Simulation summary

[r2SCAN+rVV10] bare (110) facet of InP, etch step XeF2(g) → 2 F (each on 1 In) + Xe (near the surface, with no covalent bond to it) (XeF2 breaking its Xe-F bond), simulation cell with a 1.47 nm² cross-section parallel to the surface: Bader charge of the reacting In atom at the transition state = 1.11 e, Bader charge of the reacting Xe atom at the transition state = 0.83 e, Bader charge of the reacting F atom at the transition state = -0.72 e
[RPBE//rev-vdW-DF2] Ru(CO)5* dissociation into Ru(CO)4* and CO* on Ru(0001) (remark: this method puts whole depositions too far uphill; a ligand is bound by another atom than usual): ΔEr (each adsorbed species calculated separately) = -0.45 eV
[HSE06] HfZrO4 (hafnium zirconate) [Pc, monoclinic], N-on-O substitution, O site, CN = 2 Hf + 1 Zr, ⟨d⟩ = 2.11 Å, M = 0 μB (q = +1) and 1 μB (q = 0) (remark: a lower electronic state was found; one charge is never the lowest (negative U); one vibration describes it poorly; the host also self-traps holes; from an extrapolated curve; such barriers missed their lab check, and real ones can be far lower): Marcus hole-capture barrier, q = 0 = 0.14 eV
[HSE06] monoclinic hafnium dioxide, Os-on-Hf substitution, charge 0, spin 1, about C1 symmetry, nucleus: O with 1 Os at 1.98 Å and 2 Hf at 2.07 to 2.09 Å, 1.98 Å from the atom with the most spin: oxygen-17 hyperfine interaction tensor eigenvalue closest to zero = 0.43 MHz, ¹⁷O principal hyperfine coupling constant (middle by magnitude) = 3.33 MHz, largest-magnitude principal value of the ¹⁷O hyperfine tensor = -10.2 MHz, core-polarization contribution to the ¹⁷O isotropic hyperfine coupling constant = 1.98 MHz
[PBEsol with a finer k-mesh on r2SCAN+rVV10 geometries] parallel-plate capacitor of wurtzite-type Zn0.67Mg0.33O(0001) with both W(110) plates grounded, 8 ML (cation planes), zigzag-chain ordering of the minority cation, bcc W coherently strained to the film, one domain (remark: the same calculation in HSE06 missed its lab check; the electrode is strained by up to 5.7%; an interface reacted; carriers spilled into the film in r2SCAN+rVV10, so barriers and fields reflect a pinned band edge, not the interface): EC − EF at the interface that the polarisation points away from = -0.83 eV, Schottky barrier for electrons ΦBn (P toward the contact) = -0.22 eV, hole Schottky barrier height with polarization pointing away from the interface = 2.44 eV, hole barrier height for polarization directed toward the interface = 1.83 eV
[PBEsol] one Ta atom adsorbed on the Cu(111) slab with an applied equibiaxial tensile strain of 3% (remark: not checked against measurements): lowest hopping diffusion barrier = 0.070 eV
[RPBE//rev-vdW-DF2] decomposition of adsorbed H2O to adsorbed OH and adsorbed H on silicon-terminated NiSi2(111) with 15.6 preadsorbed silicon atoms per square nanometer, 1.15 nm² of surface per periodic cell (remark: the surface itself rearranges): forward activation barrier from the adsorbed reactant = 0.62 eV, ETS relative to the gas-phase reactant = 0.68 eV
[ωB97M-V/SMD//B3LYP-D4] first intermediate in the aqueous cleavage of the Si-H bond of Si(SiH3)2(OH)-H (a cluster model of silicon) by water (helped by NH3), 3 further explicit waters, etchant at 1 mol/L, associative path; at this point: adduct: Wiberg bond index (WBI) for the Si-H bond to the departing group = 0.89, IAO-derived charge of the silicon center = 0.72 e, intrinsic atomic orbital (IAO) charge of the departing hydrogen = -0.18 e
[r²SCAN] zircon-type ZrSiO4, interstitial C diffusion, path: the lowest for long-range travel along one line, charge -2 (remark: a rival form or path lies close; not checked against measurements): diffusion barrier at -1.5% volume change under isotropic (hydrostatic) strain = 1.399 eV, diffusion barrier at +1.5% volume change under isotropic (hydrostatic) strain = 1.764 eV, activation energy for migration under -2% biaxial strain in the (001) plane = 1.018 eV, activation energy for migration under +2% biaxial strain in the (001) plane = 2.090 eV, minimum hopping barrier among orientations at ε = -1% under uniaxial stress σ ∥ [100] = 1.397 eV, minimum hopping barrier among orientations at ε = +1% under uniaxial stress σ ∥ [100] = 1.656 eV
[PBEsol ΔSCF on r2SCAN+rVV10 geometries] hydroxylated α-cristobalite SiO2(101) (single silanols, 4.9 OH/nm²), Cl atom (in Cl2Zr; bonded to Zr; one of 2 alike) of the adsorbed product of the step O-H* + O-ZrCl3* → (O)2ZrCl2* + HCl (earlier: ZrCl4 binds at O-H and loses Cl as HCl), surface concentration Γ = 0.61 nm⁻² (remark: not checked against measurements; the product may have lower forms): Cl 2p3/2 core-electron binding energy shift (ΔCEBE) relative to Cl bound to Zr in an isolated ZrCl4 molecule = -1.03 eV
[r2SCAN with a full core hole] amorphous Ga-Zn mixed oxide with a molar Ga-to-Zn ratio of 5:1, O atom (neighbours Ga at 1.85 Å (which has 4 O), Ga at 1.87 Å (4 O), Ga at 1.91 Å (4 O)), pristine, quenched model 4, 1 eV broadening, energies calibrated against the measured ZnO peak (remark: such values missed their lab check; a learned potential made the glass): O K-edge XANES onset energy at σ = 0.25 Mb = 533.19 eV, centre of gravity of the oxygen K-edge X-ray absorption spectrum over 528–548 eV = 538.96 eV, energy of the 1st of 3 peaks in the oxygen K-edge X-ray absorption spectrum = 534.7 eV, O K-edge NEXAFS peak energy (2nd peak out of 3) = 538.4 eV, energy of the 3rd of 3 peaks in the O K-edge XAS spectrum = 547.4 eV
[r²SCAN] β-gallia [C2/m, monoclinic], Mg-on-Ga substitution paired with a Cl-on-O substitution, charge 0, on the Ga site with 6 O at 1.94 to 2.07 Å and the O site with 3 Ga at 1.84 to 1.94 Å, atom: Ga with 3 O at 1.80 to 1.82 Å and 1 Cl at 2.24 Å, 2.2 Å from the defect: QTAIM atomic charge of Ga in the ground state = 1.86 e, defect-induced change in the Bader charge on gallium = -0.05 e
[rev-vdW-DF2] bare wurtzite ZnO(10-10), ordered monolayer of the phosphonic acid C12H11O3P (R-PO(OH)2 → RPO3H* + H*, R = biphenyl-4-yl, H* on a surface anion), 3.98 molecules/nm², 2 per cell (remark: this kind of calculation missed its lab check; protons moved, so the layer isn't quite the equation's product): molecular layer thickness, taken as the vertical distance from the uncoated surface's top atom to the layer's top atom, H not counted = 10.8 Å
[harmonic transition-state theory on r2SCAN+rVV10//rev-vdW-DF2] Si2Cl6(ads) → SiCl2SiCl3(ads) + Cl(ads) on Si-terminated NbSi2(10-12), N(CH3)2-precovered at 3.3 nm⁻², 1.53 nm² of surface per periodic cell (remark: the same calculation in rev-vdW-DF2 missed its lab check on clean surfaces' barriers; an adsorbed state may be short-lived; the layer rearranges into a higher form than its reference, and a lower one may exist; the search may have missed a lower arrangement of the layer; getting through the layer probably has a higher barrier; may be too fast, as any rise to the separated fragments isn't counted): log10 k_fwd (s⁻¹) at 200 °C = 11.9, log10 k_fwd (s⁻¹) at 300 °C = 11.9, log10 k_fwd (s⁻¹) at 400 °C = 12.0
[PBEsol on HSE06 geometries] alpha-aluminium oxide, Zn-on-Al substitution paired with a Si-on-Al substitution, charge +1, spin 1/2, about C1 symmetry, nucleus: Zn with 6 O at 1.92 to 2.24 Å, part of the defect, 2.07 Å from the atom with the most spin (remark: the isotropic part lacks core polarization): isotropic hyperfine coupling constant of ⁶⁷Zn = -30.2 MHz, axial component (A∥ − A_iso)/2 of the ⁶⁷Zn hyperfine tensor = -17.8 MHz
[r²SCAN] a-InGaZnO4 cooled at a rate of 3 × 10¹² K/s, Zn atom (bonded to 4 O; to 5 O without the defect; 3.30 Å from the defect) at interstitial H (charge +1; as a hydroxyl; nearest metals Ga at 2.3 Å, Ga at 2.6 Å, In at 2.8 Å, Zn at 2.9 Å and In at 3.0 Å) (remark: such values missed their lab check; a learned potential made the glass; includes a lasting rearrangement of the glass): C_Q(⁶⁷Zn) = 24.0 MHz, quadrupole asymmetry parameter η = 0.07